Crystal  Space group  Case  Functional  Remark  Result
indium gallium zinc oxide (InGaZnO4)  P2/m  W-for-In substitution next to a native O interstitial (W_In–O_i), ordered cation arrangement, at the In site with 6 O nearest neighbours, mean distance 2.19 Å, net magnetization 0 μB in charge state +3 and 1 μB in charge state +2, metastable structure in charge state +3  HISS  a lower electronic state was found; one charge is never the lowest (negative U); the carrier changes its orbital on the way; such barriers missed their lab check, and real ones can be far lower  classical hole trapping barrier from configuration-coordinate potential energy curves, defect charge +2 before capture 0.22 eV
single Zn_Ni substitutional defect in the first atomic layer of ferromagnetic Ni(100)  -  -  BEEF-vdW on rescaled rev-vdW-DF2 geometries  the same calculation in rev-vdW-DF2 missed its lab check on pure metals  incorporation energy of Zn in place of Ni with respect to crystalline Zn and ferromagnetic crystalline Ni -0.95 eV; segregation energy E_seg with respect to the same type of site at a depth of 5.2 Å (negative if this site is favoured) -0.51 eV
Mg_i in a-SiOCN:H (11% H)  -  lowest-energy site per supercell, averaged over supercells  DD-PBE0 on r2SCAN geometries  not checked against measurements; the glass is a bond-switching model  (2+/0) CTL above the VBM 3.60 eV
non-crystalline Ga-Zn oxide of metal composition Ga:Zn = 5:1  -  Ga atom (bonded to 4 O; 3.31 Å from the defect) at an O vacancy holding two H (charge 0; as two H on metals; the missing O was bonded to 2 Ga and 1 Zn; nearest metals Ga at 1.7 Å, Ga at 1.9 Å, Zn at 2.0 Å, Ga at 3.0 Å and Ga at 3.2 Å)  r2SCAN  such values missed their lab check; a learned potential made the glass  C_Q (e²qQ/h) of ⁷¹Ga -13.5 MHz; asymmetry ηQ of the quadrupole coupling tensor 0.58